r²SCAN predicts that NaB13C2 [Imma] has a formation energy of -0.19 eV atom⁻¹.
r2SCAN+rVV10 gives Ba5As3 [P6_3/mcm, No. 193] a formation energy of -1.29 eV atom⁻¹.
HSE06 gives Be5Se3F10 [R-3, No. 148] a formation energy of -2.82 eV atom⁻¹.
HSE06 gives ZrAl8C7 [R-3m, No. 166] a formation energy of -0.28 eV atom⁻¹.